Simulation summary

DFT-r2SCAN gives tetragonal Y<sub>4</sub>Te<sub>5</sub> in No. 87 a bulk modulus B<sub>0</sub> of 49 GPa.

DFT-r2SCAN predicts that rhombohedral UCo<sub>2</sub>Ni<sub>3</sub> in No. 160 has a bulk modulus B<sub>0</sub> of 174 GPa.

r2SCAN+rVV10 gives orthorhombic Al<sub>2</sub>SnS<sub>4</sub> in No. 52 a bulk modulus B<sub>0</sub> of 27 GPa.

DFT-r2SCAN gives tetragonal LiMg<sub>3</sub>Zr<sub>4</sub>N<sub>8</sub> in No. 115 a bulk modulus B<sub>0</sub> of 185 GPa.

DFT-r2SCAN predicts that Ca3TeO6 in P-31c has a bulk modulus B<sub>0</sub> of 102 GPa.

DFT-PBEsol gives orthorhombic ZrIrSi in No. 62 a bulk modulus B<sub>0</sub> of 218 GPa.

DFT-r2SCAN gives tetragonal CaYCoRuSi<sub>2</sub> in No. 115 a bulk modulus B<sub>0</sub> of 84 GPa.

DFT-r2SCAN gives orthorhombic MgZn<sub>2</sub>S<sub>3</sub> in No. 36 a bulk modulus B<sub>0</sub> of 71 GPa.